Simulation summary

Si (space group Fd$\bar{3}$m), gallium on the silicon site at the undissociated screw dislocation, Burgers vector 1/2⟨110⟩, line along ⟨110⟩, core structure: glide set, reconstructed with a double period, one defect per 15.4 Å of line by dielectric-dependent r2SCAN hybrid on r2SCAN geometries (remark: the same calculation in r2SCAN missed its lab check) → defect–dislocation binding energy for q = -1, positive for attraction 0.25 eV
Ta4N5 (space group I4/m), Sn migration by the interstitial mechanism by DFT-r2SCAN (remark: not checked against measurements) → E$_{m}$ along [001] 4.81 eV, upper-bound activation energy for migration in three dimensions 5.16 eV, transition-state solution energy of Sn, highest saddle, vs. elemental bulk Sn 10.19 eV